Simulation summary

Within DFT (PBE), germanium substituting for nitrogen in wurtzite InN in P6<sub>3</sub>mc (1/18 substitution) is found to have an a-axis length of 3.614 Å, a lattice parameter c of 5.900 Å, a ⟨d<sub>NN</sub>⟩ (dopant site, 4-fold coordination) of 2.523 Å and a change in average atomic volume of 3.821 %.
Within r2SCAN meta-GGA, Au substituting for Rh in Li2RhGa in F-43m (1 in 8) is found to have an a-axis length of 5.972 Å, a ⟨d<sub>NN</sub>⟩ (dopant site, 8-fold coordination) of 2.651 Å and a change in average atomic volume of 1.799 %.
Fluorine substituting for oxygen (site 2 of 4) in BaSrTi<sub>2</sub>O<sub>6</sub> in Pmm2 (with 16.7% fluorine) was studied in DFT (PBEsol), where its a-axis length equals 4.007 Å, its b equals 7.879 Å, its lattice parameter c equals 3.938 Å, its ⟨d<sub>NN</sub>⟩ (dopant site, 2-fold coordination) equals 2.004 Å and its change in average atomic volume equals 1.793 %.
Within DFT-LDA, Ge substituting for B in a sheet of BN (1 in 16) is found to have an a-axis length of 2.499 Å, a thickness between the outermost atoms of 1.448 Å, a ⟨d<sub>NN</sub>⟩ (dopant site, 3-fold coordination) of 1.813 Å and a per-atom area change ΔA/A<sub>0</sub> of 0.958 %.
Within PBE+D3(BJ), zinc substituting for indium (site 2 of 4) in In<sub>4</sub>TeSe<sub>2</sub>S in P3m1 (1/16 substitution) is found to have an a-axis length of 4.047 Å, a lattice parameter c of 16.63 Å, a ⟨d<sub>NN</sub>⟩ (dopant site, 4-fold coordination) of 2.525 Å and a change in average atomic volume of -1.965 %.
Within DFT (PBE), VWSi4 in C2/m is found to have an a-axis length of 8.473 Å, a b of 3.198 Å, a lattice parameter c of 6.369 Å, a volumetric mass density of 7.209 g cm⁻³, a mean nearest-neighbor separation of 2.582 Å and a β (conventional cell) of 112.1 deg.
Within DFT (PBEsol), a sheet of Ti<sub>4</sub>S<sub>4</sub>TeSe<sub>3</sub> is found to have an a-axis length of 6.873 Å and a thickness between the outermost atoms of 3.245 Å.
Pb substituting for In in beta-InSe in P63/mmc (6.25% Pb) was studied in PBE+D3(BJ), where its a-axis length equals 4.055 Å, its lattice parameter c equals 16.86 Å, its ⟨d<sub>NN</sub>⟩ (dopant site, 4-fold coordination) equals 2.864 Å and its change in average atomic volume equals 1.702 %.
Within rVV10, antimony substituting for tin in SnCdSeTe in R3m (1/7 substitution) is found to have an a-axis length of 4.348 Å, a lattice parameter c of 21.13 Å, a ⟨d<sub>NN</sub>⟩ (dopant site, 6-fold coordination) of 3.082 Å and a change in average atomic volume of 0.169 %.
Within DFT (PBEsol), B substituting for C in CaCdC2O6 in R-3 (1 in 8) is found to have an a-axis length of 4.986 Å, a lattice parameter c of 16.55 Å, a ⟨d<sub>NN</sub>⟩ (dopant site, 3-fold coordination) of 1.370 Å and a change in average atomic volume of 0.325 %.
Within rev-vdW-DF2, aluminum substituting for molybdenum in WMoTe<sub>4</sub> in P-6m2 (1/4 substitution) is found to have an a-axis length of 3.572 Å, a lattice parameter c of 14.00 Å, a ⟨d<sub>NN</sub>⟩ (dopant site, 6-fold coordination) of 2.785 Å and a change in average atomic volume of 1.480 %.
Ga<sub>2</sub>Al<sub>2</sub>NP<sub>3</sub> in Pm was studied in DFT (PBE), where its a-axis length equals 6.434 Å, its b equals 3.742 Å, its lattice parameter c equals 6.454 Å, its volumetric mass density equals 3.400 g cm⁻³, its mean nearest-neighbor separation equals 2.169 Å and its β (conventional cell) equals 109.2 deg.
Within DFT (PBEsol), hydrogen substituting for fluorine in KBe<sub>2</sub>BO<sub>3</sub>F<sub>2</sub> in R32 (1/8 substitution) is found to have an a-axis length of 4.431 Å, a lattice parameter c of 18.71 Å, a mean nearest-neighbor distance d<sub>NN</sub> of the dopant site of 1.454 Å and a change in average atomic volume of -0.551 %.
Carbon substituting for nitrogen in Mg<sub>4</sub>HfN<sub>4</sub> in P-43m (1/16 substitution) was studied in DFT (PBEsol), where its a-axis length equals 4.902 Å, its ⟨d<sub>NN</sub>⟩ (dopant site, 5-fold coordination) equals 2.215 Å and its change in average atomic volume equals 1.061 %.
Within DFT (PBEsol), zinc substituting for gold (next to 8 Au and 4 Pt) in PtAu in P4/mmm (1/12 substitution) is found to have an a-axis length of 2.810 Å, a lattice parameter c of 12.05 Å, a ⟨d<sub>NN</sub>⟩ (dopant site, 12-fold coordination) of 2.823 Å and a change in average atomic volume of -0.777 %.
Tantalum substituting for rhenium in cubic ReO<sub>3</sub> (with 25% tantalum) was studied in r2SCAN meta-GGA, where its a-axis length equals 3.798 Å and its ⟨d<sub>NN</sub>⟩ (dopant site, 6-fold coordination) equals 1.951 Å.